Calculated properties

Formula  Space group  Case  Theory  Remark  Log10 of the permeability in atoms/(m s) (100 °C)  Log10 of the permeability in atoms/(m s) (400 °C)  Log10 of the permeability in atoms/(m s) (800 °C)
TaC  Fm-3m  Br migration by the interstitial mechanism, at rest Br takes a site of C and pushes that atom out, under 1 bar of Br2, as if the solution stayed dilute and no compound formed  r2SCAN + harmonic transition-state theory  not checked against measurements; the small cell strains the interstitial, raising its energy; the small cell strains the saddle, raising its energy; a lower path may have been missed  -186.6  -95.8  -53.7
NiSi2  Fm-3m  C migration by the interstitial mechanism, under 1 bar each of CH4 and H2, as if the solution stayed dilute and no compound formed  r2SCAN + harmonic transition-state theory  not checked against measurements  -38.6  -8.9  5.2
RhAl (rhodium aluminide)  Pm-3m  Br hopping between interstitial positions, Br₂ pressure of 1 bar, dilute limit assumed, compound phases excluded  r2SCAN+rVV10 + harmonic transition-state theory on rescaled r2SCAN geometries and vibrations  not checked against measurements; the small cell strains the interstitial, raising its energy; the small cell strains the saddle, raising its energy  -120.1  -58.8  -30.3
W  Pm-3n  B migration by the interstitial mechanism, under 1 bar each of B2H6 and H2, as if the solution stayed dilute and no compound formed  RPBE + harmonic transition-state theory on rescaled r2SCAN geometries and vibrations  the same calculation in r2SCAN missed its lab check on diffusivities  -3.7  10.3  16.9